DFT results

## LuNbO4 (P-4m2)
DFT-PBE results
hole mass (harmonic mean over directions): 1.479 m_e

## GeSiO4 (P21/c)
DFT-PBEsol results
hole mass (harmonic mean over directions): 1.270 m_e

## rhombohedral YAlO<sub>3</sub> (yttrium orthoaluminate) (R-3c)
DFT-PBE results
hole mass (harmonic mean over directions): 0.946 m_e

## trigonal AlB<sub>2</sub>P<sub>3</sub> (P3m1), uniaxially strained by -0.5% along [0001]
GLLB-SC results
hole mass (harmonic mean over directions): 0.379 m_e

## rhombohedral HgPb<sub>3</sub>SeTe<sub>3</sub> (R3m)
DFT-PBEsol results
remark: doubtful
hole mass (harmonic mean over directions): 0.174 m_e

## ordered WSe<sub>1.5</sub>Te<sub>0.5</sub>, 2D sheet, +1.5% in-plane uniaxial strain perpendicular to the shortest lattice vector
DFT-PBE results
remark: doubtful: the k-points may have missed a band edge, or a crossing of bands
hole mass (harmonic mean over directions): 0.450 m_e

## rhombohedral ordered Bi<sub>2</sub>S<sub>1.5</sub>Te<sub>1.5</sub> (R3m), uniaxially strained by -1% along [1-100]
PBE+D3(BJ) results
hole mass (harmonic mean over directions): 0.411 m_e
energy relative to the unstrained cell: 0.564 meV/atom
uniaxial stress, positive in tension: -0.611 GPa

## orthorhombic NaHZnSiO<sub>4</sub> (P2<sub>1</sub>2<sub>1</sub>2<sub>1</sub>), +2.25% (100) biaxial strain, out-of-plane dimension fixed
PBE+D3(BJ) results
remark: doubtful
hole mass (harmonic mean over directions): 3.125 m_e

## orthorhombic ordered Ge<sub>0.25</sub>Si<sub>0.75</sub>O<sub>2</sub> (Immm), [010]–[001] shear strain: +3%
DFT-PBE results
hole mass (harmonic mean over directions): 1.357 m_e
energy relative to the unstrained cell: 2.186 meV/atom
shear stress: 2.746 GPa

## orthorhombic Hf<sub>2</sub>SrBaO<sub>6</sub> (Imm2), [100]–[010] shear strain: +2.25%
DFT (r2SCAN) results
remark: doubtful
hole mass (harmonic mean over directions): 2.136 m_e

## cubic ZrPbSr<sub>2</sub>O<sub>6</sub> (Fm-3m), at 5 GPa
SCAN results
hole mass (harmonic mean over directions): 1.267 m_e

## hexagonal MoSeTe (P-6m2)
TPSS results
hole mass (harmonic mean over directions): 0.738 m_e

## GeSiN2 (P3m1)
revPBE+D3(BJ) results
hole mass (harmonic mean over directions): 0.522 m_e

## rhombohedral Bi<sub>2</sub>Sb<sub>2</sub>Se<sub>3</sub>Te<sub>3</sub> (R3m), (0001) biaxial strain, ε = -1%
PBE+D3(BJ) results
remark: doubtful: the gap is so narrow that the bands may be inverted
hole mass (harmonic mean over directions): 0.166 m_e

## monoclinic ordered Ge<sub>0.25</sub>Si<sub>0.75</sub> (Cm)
RPBE results
hole mass (harmonic mean over directions): 0.265 m_e

## orthorhombic Ni<sub>3</sub>Cs<sub>2</sub>P<sub>2</sub>I<sub>2</sub> (Fmm2), (100) biaxial strain, ε = +0.5%
DFT-PBEsol results
remark: doubtful
hole mass (harmonic mean over directions): 4.180 m_e

## hexagonal Sc<sub>5</sub>GaN<sub>6</sub> (P-6m2), uniaxial ε_[0001] = +3%, ε<sub>⊥</sub> = 0
DFT (r2SCAN) results
hole mass (harmonic mean over directions): 0.308 m_e
energy relative to the unstrained cell: 10.34 meV/atom
uniaxial stress, positive in tension: 8.405 GPa

## cubic ZrO2 (Fm-3m)
revPBE results
hole mass (harmonic mean over directions): 0.712 m_e

## monoclinic ordered Ge<sub>1.5</sub>Si<sub>1.5</sub>N<sub>4</sub> (Cc), (001) biaxial strain, ε = +2.4%
DFT (LDA) results
remark: doubtful
hole mass (harmonic mean over directions): 1.286 m_e

## rhombohedral ordered Ge<sub>0.7</sub>Si<sub>0.3</sub> (R3m), uniaxially strained by +1.5% along [0001]
DFT-PBE results
remark: doubtful: the gap is so narrow that the bands may be inverted
hole mass (harmonic mean over directions): 0.054 m_e

## rhombohedral LiKO<sub>8</sub>I<sub>2</sub> (R-3m), at 5 GPa
GLLB-SC results
remark: doubtful
hole mass (harmonic mean over directions): 3.002 m_e

## tetragonal WO<sub>3</sub> (tungsten(VI) oxide) (P-42<sub>1</sub>m), (001) biaxial strain, ε = +2.4%
DFT (r2SCAN) results
remark: doubtful
hole mass (harmonic mean over directions): 1.656 m_e

## orthorhombic SnSi<sub>2</sub>Ge<sub>3</sub> (C222<sub>1</sub>)
DFT-PBEsol results
hole mass (harmonic mean over directions): 0.091 m_e
energy relative to the C222 order: -11.17 meV/atom

## monoclinic AlInB<sub>2</sub>N<sub>4</sub> (Pm)
GLLB-SC results
hole mass (harmonic mean over directions): 0.713 m_e